First-principles data

Q: What does r2SCAN give for CuPd₂ (P6₃/mmc)?
A: The L* value is 82, the a* coordinate in CIELAB color space is 2, the b* value is 2 and the C*ab is 3.

Task: estimate the r2SCAN result for Ni6ZnB2 (Immm).
Answer: L* value 82, a* coordinate in CIELAB color space -2, b* value 4 and C*ab 4

Q: What does r2SCAN give for AgMg₄Zn (I422)?
A: The L* value is 93, the a* coordinate in CIELAB color space is 2, the b* value is 1 and the C*ab is 2.

Task: estimate the r2SCAN result for Pt2AgIn2 (P4/mbm).
Answer: L* value 83, a* coordinate in CIELAB color space 1, b* value 5 and C*ab 5

Q: What does r2SCAN give for AcNRhSi (P4/nmm)?
A: The L* value is 59, the a* coordinate in CIELAB color space is -3, the b* value is -5 and the C*ab is 5.

Task: estimate the r2SCAN result for HgPd₅Se (P4/mmm).
Answer: L* value 82, a* coordinate in CIELAB color space 0.00, b* value 3 and C*ab 3

Task: estimate the r2SCAN result for Al₃Pt₄Zn (I4/mmm).
Answer: L* value 73, a* coordinate in CIELAB color space 3, b* value 0.00 and C*ab 3

Q: What does r2SCAN give for Cu₂InMnS₄ (I4̄2m)?
A: The L* value is 50, the a* coordinate in CIELAB color space is -2, the b* value is -12 and the C*ab is 13.